Computed values

Crystal; System; Functional; Isotropic hyperfine parameter A_iso of ¹⁴N [MHz]; Nitrogen-14 anisotropic hyperfine parameter (A∥ − a)/2 [MHz]; ¹⁴N NQCC [MHz]; net spin within the atom's Voronoi cell [electrons]
AlN; Ca dopant on an Al site adjacent to a Sc dopant on an Al site (CaAl–ScAl), charge +1, spin 1, about Cs symmetry, nucleus: N with 4 Al at 1.86 to 1.91 Å, 2.79 Å from the atom with the most spin, mean of 2 alike; DD-PBE0 on HSE06 geometries; 2.13; 1.78; -0.11; 0.061